Calculated properties

CaMgSTe (space group Amm2, #38) by DFT (PBEsol) -> V/N 26 Å^3/atom
ScCuMg2S4 (space group I-42m, #121) by r2SCAN meta-GGA -> calculated smallest direct gap 2.394 eV